Calculated properties

According to r²SCAN, Ag migration by the interstitial mechanism in Ta2AlC [P63/mmc] has an Ag magnetic moment at the saddle point of 0 Bohr magnetons, a relaxation volume at the saddle point of 14.9 Å³, a d_min(Ag-Al) at the TS of 2.32 Å and a d_min(Ag-Ta) at the TS of 2.64 Å.